{"formula": "a-SiO₂ with OH coverage of 4.1 nm⁻²", "case": "C atom (in C11H24N3Zr; bonded to 3 H and N; C-N 1.47 Å; one of 4 alike) of reacted ZrCp(NMe2)3 (turned into C11H24N3Zr (with H from the slab, on O)), θ = 0.69 nm⁻²", "xc": "HSE06 ΔSCF on r²SCAN+rVV10 geometries", "remark": "not checked against measurements; one small patch, and a learned potential made the glass; the surface is metastable, as it has a lower form; other products may be lower", "C 1s BE shift vs. C bonded to 3 H and N in ZrCp(NMe2)3(g) [eV]": -0.01}
{"formula": "monoclinic HfO₂(1̄11) hydroxylated to 2.3 bridged and 2.3 terminal OH groups/nm²", "case": "C atom (in C9H16HfN2; bonded to 3 H and N; one of 3 alike) of the adsorbed product of the step O-Hf(C5H5)(NMe2)2* + O → O-Hf(C5H5)(NMe2)(NMeCH2)* + OH (earlier: HfCp(NMe2)3 binds at O-H and loses NMe2 as HNMe2), θ = 0.76 nm⁻²", "xc": "HSE06 ΔSCF on r²SCAN+rVV10 geometries", "remark": "not checked against measurements; the product may have lower forms", "C 1s core-level shift relative to C bonded to 3 H and one N in gas-phase CpHf(NMe2)3 [eV]": -0.43}